Computed values

Within r2SCAN molecular dynamics, the recoil ejection of SiBr3(SiH) from the surface of pristine Si(100) in the p(2×2) buckled-dimer reconstruction after an uptake of 6.8 HBr nm⁻² (single trajectory, recoil energy 7.341 eV, whole SiBr3(SiH) group kicked along the outward surface normal, 2 Si–Si bonds to the surface, group's Si atom 3.10 Å below the topmost atom, 1.18 nm² cell, 0 K) is found to have a kinetic energy of the SiBr3(SiH) along the normal (at 453.15 fs) of 0.13 eV and a kinetic energy of the SiBr3(SiH) along the normal (at 614.63 fs) of 0.14 eV.